{"compound": "cubic Pb3WO6", "space_group": "Fm-3m, no. 225", "system": "pressurized to 3 GPa", "method": "mBJ", "calculated Eg^dir [eV]": 1.140}
{"compound": "tetragonal SrAu3Ga", "space_group": "I4mm, no. 107", "method": "vdW-DF3-opt2", "remark": "doubtful: it includes the strain energy of another functional's geometry", "heat of formation [eV per atom]": -0.55}
{"compound": "cubic ReSTe", "space_group": "F-43m, no. 216", "system": "biaxially strained by +1% in the (111) plane", "method": "revM06", "calculated energy gap [eV]": 1.72}
{"compound": "trigonal Pb3Cl4Br2", "space_group": "P-3m1, no. 164", "method": "rev-vdW-DF2", "mean atomic volume [Å³ per atom]": 30.0}
{"compound": "rhombohedral CdHg2ZnTe4", "space_group": "R3m, no. 160", "method": "HSE", "heat of formation [eV per atom]": -0.42}
{"compound": "rhombohedral NaAg2AlCl6", "space_group": "R3, no. 146", "system": "biaxially strained by +1.6% in the (10-10) plane", "method": "GGA-PBEsol", "harmonic mean of the directional hole effective masses [m_0]": 3.563, "strain energy Es [meV atom⁻¹]": 0.855, "mean biaxial stress (tension positive) [GPa]": 0.613}
{"compound": "triclinic Cd2Mn2SSe3", "space_group": "P1, no. 1", "method": "r²SCAN", "mean atomic volume [Å³ per atom]": 26.1}
{"compound": "MgSn3N", "space_group": "Pm-3m", "method": "GGA-PBEsol", "mean atomic volume [Å³ per atom]": 21.5}